[DFT-PBEsol] CaTi2N3 (space group P-3m1): phonon-limited electrical resistivity at 300 K in the lowest-resistivity direction = 42.74 uOhm cm, electrical resistivity anisotropy ratio (max/min) = 1.92, electron-phonon resistivity at 77 K in the Ziman approximation = 3.86 uOhm cm, phonon-limited temperature coefficient of resistivity α (300 K) = 0.44 % per K, τ_Drude(300 K) = 6.0 fs, Drude plasma frequency ω_p from PBEsol = 4.01 eV